crystal; symmetry; case; functional; result
As2BaGa2; P2/m; -; r2SCANh; formation energy per atom -0.81 eV atom⁻¹
Sc2Mg2Ti; I4/mmm; -; r2SCAN; "volumetric mass density 2.78 g/cc; decomposition energy (negative if stable) 14 meV/atom; E_coh per atom 3.25 eV atom⁻¹; density of states at the Fermi energy 0.49 per eV per atom"
Sc4SbS3; R-3m; -; r2SCAN+rVV10; cell volume per atom 19.2 Å³/atom
AlAs2K2Na; Ibam; -; r2SCAN+rVV10; cell volume per atom 26.6 Å³/atom
MgS; F-43m; -; G₀W₀@r2SCAN, with spin-orbit coupling where it matters, averaged at 300 K, over all directions; G₀W₀ mean hole effective mass mh* 1.764 m_0
BaZnSb2; Pnma; (101) surface; r2SCAN; WF 3.88 eV
BiGa2S4; P4/nnc; -; AMSET without the carriers' screening of phonons (r2SCAN's bands fitted to HSE06's, with spin-orbit coupling); "ratio of POP to total scattering rate for electrons in the pristine crystal at T = 600 K 96 %; ratio of the maximum n-type power factor along the best axis to the worst-axis power factor at the same carrier concentration (AMSET, 600 K) 1.3; maximum n-type power factor along the best axis at 600 K (AMSET) 1.5 μW/(cm K²); electrical conductivity at an electron concentration of 10¹⁹ cm⁻³ and 600 K (AMSET) 1 S/cm; electron mobility at n = 10¹⁹ cm⁻³ and 600 K (AMSET) 1 cm2/V·s"
ordered Mg0.25Zn0.75Se; P-43m; -; HSE06; calculated band gap 2.64 eV
Ta2W5; R-3m; -; r2SCAN, from the optical spectrum; ħω_p (Drude) 6.25 eV
H6Li2Pt; Fm-3m; -; r2SCAN; "G 25 GPa; Young's modulus E 61 GPa"
Bi2MgO6Sn; P2_1/c; -; Meep, on r2SCAN+rVV10 with the gap of HSE06; "wire-grid polarizer extinction ratio at 365 nm 0.4 dB; wire-grid polarizer transmittance at 365 nm 96 %"
As3Si3Ti10; P-62m; (0001)-oriented surface; r2SCAN; surface energy 1.69 J/m^2